Computed values

## WMoO6 (#160), -0.5% biaxial strain in the (0001) plane
vdW-DF-C09 results
electron effective mass: 0.83 electron masses